Simulation summary

When TiNbMo₂ (space group Fm3̄m, No. 225) is calculated with DFT (r2SCAN), the lattice constant a is 6.378 Å, the density is 8.519 g/cm³, the mean distance to the nearest neighbour is 2.762 Å and the shortest distance between two atoms is 2.762 Å.
When Co4Se3S5 (space group R3) is calculated with DFT-PBEsol, the energy of formation is -0.45 eV per atom.
We ran hybrid DFT (HSE06) on B2 CoAl and found that its density of states within about 0.4 eV of the Fermi level is 0.255 states/eV per atom.
When Ta3Nb5N6 (space group Amm2) is calculated with PET-OMat-S (machine-learned potential), the transverse speed of sound in a polycrystal is 3.332 km/s and the elastic Debye temperature is 482.6 K.
We ran DFT-PBEsol on the Fe₂PdAl₂B₂ (100) surface (space group Cmmm, No. 65) (4.3 Å thick layer) and found that its density of states within about 0.2 eV of the Fermi level is 0.678 states/eV per atom, its spin polarisation near the Fermi level is -23.86 % and its largest spin moment on one atom is 1.211 μB.
We ran HSE12s on the Ni₂CuAl (110) surface (space group Pmmm, No. 47) (8.2 Å thick layer) and found that its density of states within about 0.2 eV of the Fermi level is 0.263 states/eV per atom.
When the (100) surface of Sr2TiO3F2 (space group P4/nmm) (9.4 Å film) is calculated with BEEF-vdW, the electron affinity is 3.02 eV.
When La2Rh3AuGa4 (space group P-4m2) is calculated with DFT-PBEsol, the density of states within about 0.4 eV of the Fermi level is 0.715 states/eV per atom.
When Pd₆Pt₂Zn₃Cd (space group I4mm, No. 107) is calculated with HSEsol, the calculated band gap is 0.00 eV.
We ran hybrid DFT (HSE06) on Cu₂HgSiS₃Se (space group Cm, No. 8) and found that its calculated band gap is 1.46 eV.
We ran DFT-PBEsol on the CaIn₂Ir₄Sn₄ (001) surface (space group I4̄2m, No. 121) (9.6 Å thick layer) and found that its surface energy is 1.58 J/m².
We ran DFT (r2SCAN) on neutral interstitial Al (Alᵢ) in Ti₂AlN (space group R3m, No. 160) (28 atoms per supercell) and found that its largest shift of a host atom is 1.441 Å.
We ran HSEsol on the Rb₂CdO₂ (010) surface (space group Pbcn, No. 60) (9.5 Å thick layer) and found that its calculated smallest direct gap is 1.976 eV.
When a Zn dopant on a Ni site (Zn_Ni) in D011 NiAl₃ (1 of 8 replaced) is calculated with hybrid DFT (HSE06) (remark: doubtful), the density of states within about 0.4 eV of the Fermi level is 0.224 states/eV per atom.
When the (10-10) surface of Mg3RhCu2 (space group P-3m1) (3.8 Å film) is calculated with DFT (r2SCAN), the work function is 3.51 eV.
When La₃BiSe₂ (space group P3̄m1, No. 164) is calculated with r2SCAN-L, the calculated band gap is 0.00 eV.
When a Ga dopant on a Bi site (Ga_Bi) (site 1 of 2) in rhombohedral BaBiO₃ (1 of 6 replaced) is calculated with DFT (r2SCAN), the substitution energy is -1.39 eV.
We ran hybrid DFT (HSE06) on the (100) surface of PbSn4SeTe4 (space group I4/mmm) (4.4 Å film) and found that its calculated smallest direct gap is 1.582 eV.
We ran EAM (force field) on Mg₂Pd₅Ag₅ (space group C2/m, No. 12) (remark: doubtful: it relaxed to a cell whose proportions differ from the given one's by over 8%) and found that its elastic Debye temperature is 227.8 K.
When BaW₄O₁₂ (space group Im3̄m, No. 229) is calculated with DFT (r2SCAN), the lattice constant a is 7.725 Å.
We ran hybrid DFT (HSE06) on a Pb dopant on a Ge site (Pb_Ge) in CdIn₂GeAs₄ (space group I4̄2m, No. 121) (1 of 4 replaced) and found that its calculated widest gap near the Fermi level is 0.219 eV and its calculated gap between filled and empty levels is 0.219 eV.
When a neutral Nb-site vacancy (v_Nb) (site 1 of 3) in NbVC (space group P3m1, No. 156) (36-site supercell, all Δμ = 0 relative to the elemental phases) is calculated with SevenNet-l3i5 (machine-learned potential), the defect formation energy is 3.53 eV.
We ran vdW-DF-C09 on the scheelite-type SrWO₄ (101) surface (14.8 Å thick layer) and found that its ionization potential is 5.69 eV.
We ran TM on Ga₃AlN₂P₂ (space group Cm, No. 8) and found that its density of states within about 0.4 eV of the Fermi level is 0.072 states/eV per atom.